Simulation summary

HF-loaded (1.0 per nm²) GaN(10-10) with one NH2 bound to each top Ga and one H bound to each top N, 0.99 nm² surface cell | r2SCAN+rVV10 (remark: from a provisional projection) | ⟨ICOHP⟩ of H–N bonds, added H bound to 1 N: -9.10 eV | mean H-N bond order (ICOBI) for added H bonded to 1 N: 0.85